Q: What does r²SCAN give for Mg<sub>2</sub>ZrS<sub>2</sub>O<sub>2</sub> (space group No. 8)?
A: The mean distance from O to its 4 nearest neighbours is 2.210 Å and the mean distance from S to its 4 nearest neighbours is 2.493 Å.

Q: What does HSE give for Zn<sub>3</sub>SO<sub>2</sub> (space group No. 6)?
A: The mean distance from O to its 4 nearest neighbours is 2.026 Å and the mean distance from S to its 4 nearest neighbours is 2.278 Å.